DFT results

Within r²SCAN+rVV10, CH on Se's site in free-standing monolayer 1T-HfSe2 (remark: a shallow level, mostly set by the cell's size; depends on the cell's size; such values missed their lab check) is found to have a charge-state transition level (1−/0) referenced to the VBM of 0.18 eV, a charge-state transition level (1−/0) under the CBM of 0.77 eV and a defect level ε(0/-1) with respect to the vacuum level of -5.72 eV.
Within r²SCAN with HSE06 band edges, vanadium on the Pb site in rhombohedral PZT 50/50 (space group No. 160) (Wyckoff 3a site, 9-fold coordinated by O, mean neighbour distance 2.77 Å) (remark: less sure for a partly filled d or f shell; the carriers may be the host's own; a charge may not be stable; the host's gap is unsure; this method missed its lab check) is found to have a charge-state transition level (2−/0) referenced to the VBM of 3.37 eV and a charge-state transition level (2−/0) under the CBM of 0.51 eV.
A carbon–silicon divacancy (Va_C–Va_Si) in 4H-silicon carbide (most favourable atomic arrangement for each defect charge) was studied in DD-r²SCAN (remark: the spin is unsure; its two charges lie on unlike sites or axes; not checked against measurements), where its charge-state transition level (1−/0) referenced to the VBM equals 2.16 eV, its pressure derivative of the (0/-1) level position above the valence-band maximum equals 6 meV/GPa and its d[E_C − ε(0/-1)]/dP equals -3 meV/GPa.
Within r²SCAN with HSE06 band edges, Ba on the W site (Ba_W) in monoclinic tungsten trioxide (space group No. 14) (remark: the host's gap is unsure; the carriers probably lie mostly on the host's atoms) is found to have a charge-state transition level (2−/0) referenced to the VBM of 1.73 eV, a charge-state transition level (2−/0) under the CBM of 1.37 eV, a charge-state transition level (4−/2−) referenced to the VBM of 2.22 eV and a charge-state transition level (4−/2−) under the CBM of 0.88 eV.
Within r²SCAN+rVV10 with HSE06 band edges, Ga on Sb's site in stibnite Sb2S3 (space group Pnma) (on the 4c site with 5 S neighbours at a mean 2.70 Å) (remark: a charge may not be stable; a lower state may be missing) is found to have a charge-state transition level (2−/0) referenced to the VBM of 1.53 eV and a charge-state transition level (2−/0) under the CBM of 0.30 eV.
Within DD-r²SCAN, the Li-vacancy pair (Li_Be–Va_O) in wurtzite beryllium oxide (space group No. 186) (most favourable atomic arrangement for each defect charge) (remark: not checked against measurements) is found to have a charge-state transition level (0/1+) referenced to the VBM of 5.68 eV, a pressure derivative of the (+1/0) level position above the valence-band maximum of -17 meV/GPa and a d[E_C − ε(+1/0)]/dP of 68 meV/GPa.
Within DD-r²SCAN, an aluminum–nitrogen divacancy (Va_Al–Va_N) in wurtzite aluminum nitride (total magnetic moment 0 μB for q = +2 and 1 μB for q = +1) (remark: the spin is unsure; may be a broken-symmetry spin state) is found to have a charge-state transition level (1+/2+) referenced to the VBM of 1.76 eV and a charge-state transition level (1+/2+) under the CBM of 4.89 eV.
The Ti-O pair (Ti_Zr–O_i) in monoclinic zirconia (most favourable atomic arrangement for each defect charge) was studied in DD-r²SCAN (remark: not checked against measurements), where its charge-state transition level (0/1+) referenced to the VBM equals 1.65 eV, its pressure derivative of the (+1/0) level position above the valence-band maximum equals 8 meV/GPa and its d[E_C − ε(+1/0)]/dP equals -6 meV/GPa.
Within DD-RSH-CAM, Ce on the Ta site (Ce_Ta) in LiNbO3-type lithium tantalate (remark: less sure for a partly filled d or f shell; not checked against measurements) is found to have a charge-state transition level (1+/3+) referenced to the VBM of 1.96 eV, a charge-state transition level (1+/3+) under the CBM of 4.58 eV, a charge-state transition level (1−/1+) referenced to the VBM of 2.00 eV, a charge-state transition level (1−/1+) under the CBM of 4.54 eV, a charge-state transition level (2−/1−) referenced to the VBM of 5.01 eV and a charge-state transition level (2−/1−) under the CBM of 1.53 eV.
Within HSE06, Ca on Al's site next to Ca on Al's site in alpha-Al2O3 (space group R-3c) (in its lowest form at each charge) (remark: the pair may not be bound; not checked against measurements) is found to have a charge-state transition level (2−/1−) referenced to the VBM of 1.84 eV, a pressure derivative of the (-1/-2) level position above the valence-band maximum of 9 meV/GPa and a d[E_C − ε(-1/-2)]/dP of 43 meV/GPa.
Interstitial Ru in GaAlSb2 (space group P-4m2) (an ordered alloy) was studied in r²SCAN+rVV10 with HSE06 band edges (remark: a lower state may be missing; spin-orbit coupling matters here, and is left out; less sure for a partly filled d or f shell; a charge may not be stable), where its charge-state transition level (1+/2+) referenced to the VBM equals 0.03 eV, its charge-state transition level (1+/2+) under the CBM equals 1.06 eV, its charge-state transition level (0/1+) referenced to the VBM equals 0.23 eV and its charge-state transition level (0/1+) under the CBM equals 0.87 eV.
Within HSE06, B on the O site (B_O) in wurtzite zinc oxide (remark: an unsure finite-size correction; the host's gap may be too narrow) is found to have a charge-state transition level (3+/5+) referenced to the VBM of 0.62 eV and a charge-state transition level (3+/5+) under the CBM of 1.92 eV.
Cl on S's site beside Cl on S's site across the layer in free-standing monolayer 2H-WS2 was studied in dielectric-dependent range-separated hybrid r²SCAN (remark: such values missed their lab check), where its charge-state transition level (1−/0) referenced to the VBM equals 2.39 eV, its charge-state transition level (1−/0) under the CBM equals 0.54 eV and its defect level ε(0/-1) with respect to the vacuum level equals -4.04 eV.
Within DD-RSH-CAM, Er on Nb's site in B-Nb2O5 (space group C2/c) (remark: 4f levels left out) is found to have a charge-state transition level (2−/0) referenced to the VBM of 2.16 eV and a charge-state transition level (2−/0) under the CBM of 2.66 eV.
Within dielectric-dependent range-separated hybrid r²SCAN, the P-on-N defect in suspended monolayer β-ZrNCl (remark: one charge is never the lowest in HSE06 (negative U); such values missed their lab check) is found to have a charge-state transition level (1+/2+) referenced to the VBM of 2.35 eV, a charge-state transition level (1+/2+) under the CBM of 1.53 eV, a defect level ε(+2/+1) with respect to the vacuum level of -5.62 eV, a charge-state transition level (0/1+) referenced to the VBM of 1.34 eV, a charge-state transition level (0/1+) under the CBM of 2.54 eV and a defect level ε(+1/0) with respect to the vacuum level of -6.63 eV.
Within HSE06, Au on the Ga site (Au_Ga) in zinc-blende gallium arsenide (space group No. 216) (most favourable atomic arrangement for each defect charge) is found to have a charge-state transition level (2−/1−) referenced to the VBM of 0.71 eV, a pressure derivative of the (-1/-2) level position above the valence-band maximum of 13 meV/GPa and a d[E_C − ε(-1/-2)]/dP of 104 meV/GPa.
Ir on Y's site in rhombohedral YOF (space group R-3m) was studied in HSE06 (remark: spin-orbit coupling matters here, and is left out; less sure for a partly filled d or f shell; the carriers may be the host's own; a charge may not be stable; the host's gap may be too narrow), where its charge-state transition level (2+/3+) referenced to the VBM equals 0.84 eV and its charge-state transition level (2+/3+) under the CBM equals 5.80 eV.
Mn on the Al site (Mn_Al) in rhombohedral lanthanum aluminate (space group No. 167) (most favourable atomic arrangement for each defect charge) was studied in DD-r²SCAN (remark: not checked against measurements), where its charge-state transition level (1−/0) referenced to the VBM equals 4.01 eV.
Within r2SCAN, the O-Sn pair (O_C–Sn_C) in diamond (carbon) (most favourable atomic arrangement for each defect charge) is found to have a charge-state transition level (0/1+) referenced to the VBM of 1.10 eV, a pressure derivative of the (+1/0) level position above the valence-band maximum of -2 meV/GPa and a d[E_C − ε(+1/0)]/dP of 7 meV/GPa.
Ni on P's site in free-standing monolayer phosphorene was studied in HSE06 (remark: such values missed their lab check), where its charge-state transition level (1−/0) referenced to the VBM equals 0.92 eV, its charge-state transition level (1−/0) under the CBM equals 0.68 eV and its defect level ε(0/-1) with respect to the vacuum level equals -4.54 eV.
The N-Sn pair (N_O–Sn_Ga) in monoclinic IGZO (space group No. 10) (ordered cation arrangement, at the O site with 2 Ga and 2 Zn nearest neighbours, mean distance 2.03 Å, net magnetization 1 μB in charge state +1 and 0 μB in charge state 0, metastable structure in charge state 0) was studied in HSE06, where its charge-state transition level (0/1+) referenced to the VBM equals 1.36 eV and its charge-state transition level (0/1+) under the CBM equals 1.66 eV.
Within DD-RSH-CAM, P on N's site in Al7BN8 (space group Cm) (an ordered alloy, on the 2a site with 1 B + 3 Al neighbours at a mean 1.83 Å) is found to have a charge-state transition level (2+/4+) referenced to the VBM of 1.66 eV, a charge-state transition level (2+/4+) under the CBM of 4.24 eV, a charge-state transition level (0/2+) referenced to the VBM of 1.93 eV and a charge-state transition level (0/2+) under the CBM of 3.97 eV.
interstitial Ir in amorphous La2O3 (average of the lowest-energy sites of the cells) was studied in DD-PBE0 on r²SCAN geometries (remark: not checked against measurements; a learned potential made the glass; charge or spin leaves the guest in some cells; an electronic state is unsure), where its charge-state transition level (1−/0) referenced to the VBM equals 3.63 eV.
Interstitial Cr in HfZrO4 (space group P21) (an ordered alloy) was studied in r²SCAN with HSE06 band edges (remark: a lower state may be missing; less sure for a partly filled d or f shell; an unsure finite-size correction; the host's gap may be too narrow), where its charge-state transition level (4+/5+) referenced to the VBM equals 0.73 eV, its charge-state transition level (4+/5+) under the CBM equals 4.98 eV, its charge-state transition level (3+/4+) referenced to the VBM equals 1.10 eV and its charge-state transition level (3+/4+) under the CBM equals 4.61 eV.
Within DD-PBE0 on r²SCAN geometries, an extra Sn atom in phosphosilicate glass with one P to eight Si (average of the lowest-energy sites of the cells) (remark: not checked against measurements; the glass is a bond-switching model; charge or spin leaves the guest in some cells) is found to have a charge-state transition level (2+/3+) referenced to the VBM of 1.49 eV.
An Ar interstitial (Ar_i) in cubic boron nitride (space group No. 216) was studied in DD-RSH-CAM (remark: the carriers may be the host's own; a lower state may be missing; not converged with the cell's size; this method missed its lab check), where its charge-state transition level (0/1+) referenced to the VBM equals 3.60 eV, its charge-state transition level (0/1+) under the CBM equals 2.94 eV, its charge-state transition level (2−/0) referenced to the VBM equals 5.33 eV and its charge-state transition level (2−/0) under the CBM equals 1.21 eV.
Within r²SCAN+rVV10 with HSE06 band edges, Ni on Hf's site in 1T-HfS2 (space group P-3m1) (remark: less sure for a partly filled d or f shell; a charge may not be stable; this method missed its lab check) is found to have a charge-state transition level (1−/0) referenced to the VBM of 0.79 eV, a charge-state transition level (1−/0) under the CBM of 1.07 eV, a charge-state transition level (2−/1−) referenced to the VBM of 0.94 eV and a charge-state transition level (2−/1−) under the CBM of 0.92 eV.
Within HSE06, Cr on the Ti site (Cr_Ti) in rutile titanium dioxide (space group No. 136) (total magnetic moment 2 μB for q = 0 and 3 μB for q = -1) (remark: depends on the cell's size) is found to have a charge-state transition level (1−/0) referenced to the VBM of 1.00 eV and a charge-state transition level (1−/0) under the CBM of 2.42 eV.
Within r2SCAN, interstitial Ge in amorphous AlN (average of the lowest-energy sites of the cells) (remark: not checked against measurements; a learned potential made the glass) is found to have a charge-state transition level (0/2+) referenced to the VBM of 1.32 eV.
Within r²SCAN with HSE06 band edges, vanadium on the Sc site in C-type scandium oxide (24d site, 6-fold O coordination, mean distance 2.12 Å) (remark: less sure for a partly filled d or f shell; the host's gap may be too narrow; this method missed its lab check) is found to have a charge-state transition level (1+/2+) referenced to the VBM of 2.11 eV, a charge-state transition level (1+/2+) under the CBM of 3.58 eV, a charge-state transition level (0/1+) referenced to the VBM of 2.81 eV, a charge-state transition level (0/1+) under the CBM of 2.88 eV, a charge-state transition level (1−/0) referenced to the VBM of 4.42 eV and a charge-state transition level (1−/0) under the CBM of 1.27 eV.
Zr on La's site next to a vacancy of O in hexagonal La2O3 (space group P-3m1) (in its lowest form at each charge) was studied in r2SCAN (remark: not checked against measurements), where its charge-state transition level (2+/3+) referenced to the VBM equals 3.19 eV, its pressure derivative of the (+3/+2) level position above the valence-band maximum equals -32 meV/GPa and its d[E_C − ε(+3/+2)]/dP equals 34 meV/GPa.
The Mg-H pair (Mg_Hf–H_i) in monoclinic hafnium oxide (total magnetic moment 1 μB for q = 0 and 0 μB for q = -1) was studied in HSE06 (remark: one charge is never the lowest (negative U)), where its charge-state transition level (1−/0) referenced to the VBM equals 0.72 eV and its charge-state transition level (1−/0) under the CBM equals 5.00 eV.